Computed values

crystal & system & functional & remark & change in the electron barrier on polarization switching (pointing away from the electrode minus toward it) [eV] \\
\hline
Mo/o-Hf0.5Zr0.5O2/Mo stack in short circuit ((001)-oriented Pca2_1 film, (110)-oriented metal) & 8 cation planes thick, ordered alloy, bcc Mo strained to fit the film, abrupt single-domain model, polarization counted from cubic fluorite, with 1 O added for each outermost cation at its top interface, at the top electrode & PBEsol with a finer k-mesh on r2SCAN+rVV10 geometries & the same calculation in r2SCAN+rVV10 missed its lab check; includes any change in the interface's bonding & 0.21 \\